Calculated properties

Crystal, Symmetry, System, Theory, E_strained − E_unstrained [meV/atom], Axial stress under uniaxial loading (tensile positive) [GPa]
Hf1 S3 Se5 Sn3, #156, "under uniaxial strain of +1.5% in the [112̄0] direction, other dimensions fixed", rVV10, 1.828, 1.500